Simulation summary

| Compound | System | Theory | Remark | Result |
|---|---|---|---|---|
| CaHfO₃ (perovskite) | P21/m film in (001) orientation, strained -1% along both in-plane directions | PBEsol | not checked against measurements | lowest zone-center optical phonon (20-atom cell, no LO-TO splitting) 82 cm-1; highest zone-center optical phonon (20-atom cell, no LO-TO splitting) 802 cm-1 |
| Ba-doped SrTiO₃ perovskite (3 Ba replacing Sr per 4 f.u.) | lowest arrangement found, (111) film at +2% biaxial strain, space group Pm | PBEsol | not checked against measurements; for one orientation of the dopants | lowest zone-center optical phonon (20-atom cell, no LO-TO splitting) 77 cm-1; highest zone-center optical phonon (20-atom cell, no LO-TO splitting) 768 cm-1 |
| Ca-doped SrTiO₃ perovskite (4 Ca replacing Sr per 8 f.u.) | one quasi-random cell, (001) film at +2% biaxial strain, space group Pm | PBEsol | not checked against measurements; for one orientation of the dopants | lowest zone-center optical phonon (40-atom cell, no LO-TO splitting) 45 cm-1; highest zone-center optical phonon (40-atom cell, no LO-TO splitting) 804 cm-1 |
| rock-salt-structured MgO with Mg-site Be substitution (4 in 16 f.u.) | one quasi-random supercell, (001)-oriented film, 0% epitaxial strain, P1 symmetry | PBEsol | not checked against measurements | lowest zone-center optical phonon (32-atom cell, no LO-TO splitting) 168 cm-1; highest zone-center optical phonon (32-atom cell, no LO-TO splitting) 946 cm-1 |